According to LDA, Al2NP in P3m1 (at 1.5 GPa) has a volume of 14.5 Å³/atom. At the PBE level, Mg2CdZn2O5 in R3m, #160 shows a lattice constant a of 3.323 Å, a lattice constant c of 41.25 Å, a density of 4.694 g/cm³, a mean distance to the nearest neighbour of 2.008 Å, a shortest distance from Cd to its first shell of neighbours of 2.178 Å and a longest distance from Cd to its first shell of neighbours of 2.234 Å. At the vdW-DF-cx level, cubic BZO in Pm-3m, #221 (-2.4% uniaxial strain along [110]) shows an energy relative to the unstrained cell of 6.471 meV/atom and a uniaxial stress, positive in tension of -5.892 GPa. According to optB88-vdW, TiAl3 in Cmmm has a density of states within about 0.2 eV of the Fermi level of 0.562 states/eV per atom and a mean Fermi velocity of 4.575 10⁵ m/s. In experiments on InN (P63mc), the band gap is 0.7 eV (300 K, direct). At the SCAN level, B1 indium(III) nitride shows a computed smallest direct gap of 1.233 eV. According to PET-MAD-S 1.6 (machine-learned potential), InGaSbAs in R3m has a volume of 28.8 Å³/atom. According to PBE, LuTlSSe in R3m, #160 (remark: doubtful) has a volume of 26.9 Å³/atom. According to r²SCAN, Pb2BiNbO6 in Amm2, #38 has a density of 7.934 g/cm³, a mean distance to the nearest neighbour of 2.064 Å, a lattice constant a of 8.036 Å, a lattice constant b of 6.399 Å, a lattice constant c of 6.613 Å and a mean distance from the Pb site to its 5 nearest neighbours of 2.571 Å.